When thermal ALD of Ir on Ir(211) using CpIr(1,3-butadiene) and H2 (doses: 10 Pa for 2 s then 100 Pa for 10 s, with 5 s purges) is calculated with a mean-field microkinetic model on optB88-vdW//rev-vdW-DF2 (worse than guessing on published processes) (remark: this model missed its lab check; every site acts as a step edge in the model; the precursor already loosens a ligand as it lands; the model has no sink for the precursor's carbon, so any that stays limits growth; self-limited growth, with solid C favoured), the net GPC (Ir, 200 °C) is 3.2 atoms/nm².

When thermal IrSi ALD on IrSi(011) (Si termination, b < a < c) with IrH(PF3)4 as the precursor and SiCl4 followed by H2 as co-reactants (doses: 10 Pa for 2 s then 100 Pa for 10 s then 100 Pa for 10 s, with 5 s purges) is calculated with a mean-field microkinetic model on rev-vdW-DF2 (worse than guessing on published processes) (remark: this model missed its lab check; growth from the precursor alone may be false; some by-products' volatility is assumed; saturation is unsure, as dense layers rebuild the surface; no growth of IrSi; that may be false, as this functional puts deposition too far uphill; not yet steady), the net GPC (Ir, 400 °C) is 0.042 atoms/nm² and the net GPC (Si, 400 °C) is 0.051 atoms/nm².